NbTaP2 (Pmm2) by PET-OMat-S (machine-learned potential) -> volume 16.1 Å³/atom
Hf2LaNaO6 (Imm2) by DFT-PBEsol (remark: doubtful) -> direction-averaged hole mass mh (harmonic mean) 1.874 mₑ
Mg3Cd5S7Se (R3m) by LAK (remark: doubtful: it includes the strain energy of another functional's geometry) -> E_form -1.19 eV/atom
AlPtMo3Nb3 (R3), under uniaxial strain of +2% in the [0001] direction by DFT-PBE -> lattice constant a 7.154 angstrom, c 8.953 angstrom, density ρ 9.899 g/cc, nearest-neighbor distance averaged over all atoms 2.599 angstrom, minimum distance from Mo to its nearest neighbors 2.527 angstrom, maximum distance from Mo to its first-shell neighbors 3.175 angstrom
AlIn5N6 (R3), (0001) in-plane biaxial strain of -1.2% by DFT-PBE -> volume 14.8 Å³/atom
Ni2CaO4 (I41/a), (001) in-plane biaxial strain of +1.2% by DFT-PBEsol -> magnetization M 0.29 Bohr magnetons per atom
Sn2GeSiO8 (Pmmm), +1.6% uniaxial strain along [100], other dimensions held by DFT-PBE -> theoretical VBM–CBM gap 0.70 eV
Sb2STe2, nanosheet, under an in-plane biaxial strain of +0.75% by LAK (remark: doubtful) -> CBM depth below vacuum 5.16 eV